{"formula": "gas-phase dissociative ionization e⁻ + Mo(EtCp)2 → Mo(EtCp) + EtCp⁺ + 2 e⁻", "xc": "B2GP-PLYP-D3(BJ)//ωB97X-D3(BJ)", "remark": "not checked against measurements; a ground state's spin is unsure", "thermochemical threshold Eth(0 K) [eV]": 13.62}
{"formula": "the gas-phase dissociative electron attachment e⁻ + PGMEA → CH3OCH2CH(CH3)OCO + CH3⁻", "case": "parent molecule: 1-methoxy-2-propyl acetate", "xc": "ωB97M-V//ωB97X-D3(BJ)", "remark": "not checked against measurements", "thermochemical threshold Eth(0 K) [eV]": 3.99}
{"formula": "SbHCl⁻ + H dissociation channel of electron attachment to an isolated SbH2Cl molecule", "xc": "ωB97M-V//ωB97X-D3(BJ)", "remark": "not checked against measurements", "thermochemical threshold Eth(0 K) [eV]": 1.03}
{"formula": "the gas-phase dissociative ionization e⁻ + InH(NEtMe) → InH⁺ + NEtMe + 2 e⁻", "xc": "r2SCAN-D4//ωB97X-D3(BJ)", "remark": "not checked against measurements", "thermochemical threshold Eth(0 K) [eV]": 8.98}
{"formula": "electron-induced loss of a singly charged fluorine cation from gas-phase HfF2(NH2) leaving neutral HfF(NH2) and 2 free electrons", "xc": "B2GP-PLYP-D3(BJ)//ωB97X-D3(BJ)", "remark": "not checked against measurements; the spin-orbit correction may lower a closed shell slightly too much", "thermochemical threshold Eth(0 K) [eV]": 24.11}
{"formula": "gas-phase dissociative electron attachment e⁻ + Se(iPr)Cl → SeCl⁻ + iPr", "xc": "PBE0-D3(BJ)//ωB97X-D3(BJ)", "remark": "not checked against measurements", "thermochemical threshold Eth(0 K) [eV]": 0.13}
{"formula": "ion-pair dissociation of gaseous LaO into La⁺ and O⁻ by electron impact", "xc": "B2GP-PLYP-D3(BJ)//ωB97X-D3(BJ)", "remark": "not checked against measurements; an atom's spin-orbit lowering may be too small", "thermochemical threshold Eth(0 K) [eV]": 12.06}
{"formula": "ZrO⁻ + I dissociation channel of electron attachment to an isolated ZrOI molecule", "xc": "PBE0-D3(BJ)//ωB97X-D3(BJ)", "remark": "not checked against measurements", "thermochemical threshold Eth(0 K) [eV]": 2.37}
{"formula": "gas-phase ion-pair formation e⁻ + Mo(vinyl)F5 → MoF5⁻ + C2H3⁺ + e⁻", "xc": "ωB97M-V//ωB97X-D3(BJ)", "remark": "not checked against measurements; far from the other functionals", "thermochemical threshold Eth(0 K) [eV]": 6.38}
{"formula": "dissociative electron capture by gaseous ScOBr to give ScBr + O⁻", "xc": "CCSD(T)//ωB97X-D3(BJ)", "remark": "not checked against measurements; some of this molecule's thresholds have a large triples correction; a ground state's spin is unsure", "thermochemical threshold Eth(0 K) [eV]": 5.95}
{"formula": "dissociative electron capture by gaseous InCl(OH2) to give In(OH2) + Cl⁻", "xc": "CCSD(T)//ωB97X-D3(BJ)", "remark": "not checked against measurements", "thermochemical threshold Eth(0 K) [eV]": 1.07}
{"formula": "gas-phase dissociative electron attachment e⁻ + Si(nPr)F2 → SiF2⁻ + nPr", "xc": "B2GP-PLYP-D3(BJ)//ωB97X-D3(BJ)", "remark": "not checked against measurements", "thermochemical threshold Eth(0 K) [eV]": 1.37}